the reaction CH3* → CH2* + H* on Ru(10-15) precovered with 7.4 CH3 per nm², 1.35 nm² cell by r2SCAN+rVV10//rev-vdW-DF2 (remark: the same calculation in rev-vdW-DF2 missed its lab check on clean surfaces' barriers) => activation energy from the adsorbed reactant 0.43 eV, ETS − E(separately adsorbed products) 0.70 eV, ΔETS relative to the clean surface (gas-phase reference for both) 0.84 eV
reaction IrCp(CO)2* → Ir(CO)2* + (Cp)* on Ir(211) precovered with 5.5 H per nm², 1.82 nm² cell by optB88-vdW//rev-vdW-DF2 (remark: the same calculation in rev-vdW-DF2 missed its lab check on clean surfaces' barriers; an adsorbate's ring lies on the surface, and has nearly left its metal; the saddle is mainly another motion than the bond's breaking) => activation energy from the adsorbed reactant 0.13 eV
formation of adsorbed 1,3-cyclohexadiene and O* from cyclo[CH(O)CHCH₂CH₂CHCH]* on Rh(100), chd: 1,3-cyclohexadiene by rev-vdW-DF2 (remark: this method missed its lab check) => activation energy from the adsorbed reactant 0.87 eV
HCOOH* → COOH* + H* on Mo(110), 1.1 C6H5CH3 per nm² precoverage, 1.75 nm² cell by rev-vdW-DF2 (remark: this method missed its lab check on clean surfaces' barriers; the barrier may be too high, as the path starts above the reactants' lowest state) => activation energy from the adsorbed reactant 0.36 eV, ETS − E(separately adsorbed products) 0.85 eV